First-principles data

Calculations on monoclinic PaCeN<sub>2</sub>Se (Cm) with r2SCAN yield a Ce magnetic moment of 0.88 μ_B and a Pa magnetic moment of 0.03 μ_B.
Calculations on monoclinic PuCeNa<sub>2</sub>Se<sub>4</sub> (P2/m) with r²SCAN+rVV10 yield a Ce magnetic moment of 1.01 μ_B and a Pu magnetic moment of 4.83 μ_B.
With r²SCAN+rVV10, we obtain for trigonal YbEu<sub>2</sub>N<sub>2</sub> (P-3m1) an Yb magnetic moment of -0.59 μ_B and a N magnetic moment of -0.12 μ_B.
With r2SCAN, we obtain for tetragonal FeMnCrGe (I-4m2) a Cr magnetic moment of -3.12 μ_B, a Mn magnetic moment of 3.46 μ_B and a Fe magnetic moment of 2.72 μ_B.
With r2SCAN, we obtain for BaCuO2 (P63/mmc) a Cu magnetic moment of 0.45 μ_B and an O magnetic moment of 0.24 μ_B.
Calculations on double perovskite FeCoLa<sub>2</sub>O<sub>6</sub> (P2<sub>1</sub>/c) with r²SCAN+U yield a Co magnetic moment of 0.23 μ_B and a Fe magnetic moment of 3.91 μ_B.
Calculations on tetragonal AgBa<sub>4</sub>P (P4/mmm) with r2SCAN yield an Ag magnetic moment of -0.10 μ_B.
With r2SCAN, we obtain for trigonal FeNaIO<sub>6</sub> (P312) a Fe magnetic moment of 1.66 μ_B.